a-SiO2 with a surface OH coverage of 4.1 per nm², bis(ethylcyclopentadienyl)ruthenium adsorbed on a full inhibitor layer of trimethoxy(phenyl)silane (bound by SiPh(OMe)3 + H* → SiC8H11O2* + CH4O; 2.1 per nm²), less one molecule per cell,, 1.45 nm² cell by transition-state theory on rev-vdW-DF2//r2SCAN+rVV10 (remark: not checked against measurements; one patch of a glass that a learned potential made; the reference layer relaxed to a lower form; the slab has a lower form; with estimated vibrations) => Arrhenius activation energy of molecular desorption (250 °C) 0.75 eV, log10 of the rate constant of molecular desorption in s⁻¹ (150 °C) 9.3, log10 of the rate constant of molecular desorption in s⁻¹ (250 °C) 11.0, log10 of the rate constant of molecular desorption in s⁻¹ (350 °C) 12.1
disordered RuO2/Ru(0001) with 3.8 OH nm⁻², a stand-in for ruthenium's native oxide, pyridine adsorbed, 1.57 nm² cell by transition-state theory on optB88-vdW//r2SCAN+rVV10 (remark: not checked against measurements; includes a rearrangement of the surface; its electronic state is in doubt; one patch of a glass that a learned potential made) => Arrhenius activation energy of molecular desorption (250 °C) 1.37 eV, log10 of the rate constant of molecular desorption in s⁻¹ (150 °C) 1.0, log10 of the rate constant of molecular desorption in s⁻¹ (250 °C) 4.2, log10 of the rate constant of molecular desorption in s⁻¹ (350 °C) 6.3, log10 of the rate constant of molecular desorption in s⁻¹ (450 °C) 7.7